Calculated properties

Q: What does r²SCAN+rVV10 give for the NbPtSi (001) surface (Pnma, no. 62) (3.7 Å film) (remark: doubtful: it includes the strain energy of another functional's geometry)?
A: The surface energy γ is 2.41 J/m^2.

Task: estimate the MACE-MPA-0 (machine-learned potential) result for the ordered Ta0.875Nb0.125 (100) surface (I4/mmm, no. 139) (7.0 Å film).
Answer: surface energy γ 2.22 J/m^2

Q: What does r²SCAN+D3(BJ)-ATM+SOC give for the (11-20) surface of Ba2AuCuAs2 (P-6m2) (11.0 Å film) (remark: doubtful: it includes the strain energy of another functional's geometry)?
A: The surface energy γ is 0.83 J/m^2.

Task: estimate the MACE-MPA-0 (machine-learned potential) result for the Ti4CuBi2 (101) surface (I4/mcm, no. 140) (8.7 Å film).
Answer: surface energy γ 1.27 J/m^2